DFT results

## SrLaPd2 (Amm2)
DFT (r2SCAN) results
orbital-resolved DOS at E$_{F}$ for Sr 4d (eV⁻¹ per Sr atom): 0.50
orbital-resolved DOS at E$_{F}$ for La 5d (eV⁻¹ per La atom): 1.00
orbital-resolved DOS at E$_{F}$ for La 4f (eV⁻¹ per La atom): 0.085
orbital-resolved DOS at E$_{F}$ for Pd 4d (eV⁻¹ per Pd atom): 0.095

## Sr2PtBr8 (C2/m)
r²SCAN+rVV10 results
electron effective mass for density of states calculations: 2.1 m0
effective conduction band density of states (300 K): 7.7e+19 cm⁻³
energy distance from the lowest conduction band to the next: 0.53 eV
hole effective mass: 1.8 m0
m$_{h}$* (DOS): 3.3 m0
effective valence band density of states (300 K): 1.5e+20 cm⁻³

## MgIr$_{3}$ (Imm2)
DFT (r2SCAN) results
mean atoms-in-molecules (AIM) charge on Mg: 1.63 e
mean atoms-in-molecules (AIM) charge on Ir: -0.54 e

## Na2PbO2 (Pbcn)
DFT (r2SCAN) results
average electron effective mass: 1.20 m0

## Cs$_{2}$VBr$_{4}$ (I4/mmm)
r²SCAN+U+rVV10 results
electron effective mass for density of states calculations: 3.2 m0
effective conduction band density of states (300 K): 1.4e+20 cm⁻³
ΔE to next CB (same spin): 0.19 eV
hole effective mass: 9.7 m0
m$_{h}$* (DOS): 9.9 m0
effective valence band density of states (300 K): 7.8e+20 cm⁻³

## Ca$_{2}$MnRh$_{4}$P$_{3}$ (P$\bar{4}$m2)
DFT (r2SCAN) results
mean Bader basin volume V$_{Bader}$ of Ca: 12.4 Å3
mean Bader basin volume V$_{Bader}$ of Mn: 11.9 Å3
mean Bader basin volume V$_{Bader}$ of Rh: 18.5 Å3
mean Bader basin volume V$_{Bader}$ of P: 16.9 Å3

## La$_{5}$Sn$_{2}$P$_{2}$ (Cmce)
r²SCAN+rVV10 results
d$_{NN}$(Sn–Sn): 2.95 Å
La–P nearest-neighbor distance: 3.04 Å

## Ca$_{2}$NbNi$_{3}$As$_{4}$ (P$\bar{4}$m2)
DFT (r2SCAN) results
lightness in the CIE L*a*b* color space: 73
CIELAB red-green coordinate a*: -4
color parameter b*: 5
CIELAB chroma C*: 6